Compound & Symmetry & Theory & Debye temperature from elastic constants [K] \\
\hline
Zr$_{2}$MoSi$_{2}$ & #12 & DFT (PBEsol) & 476.1 \\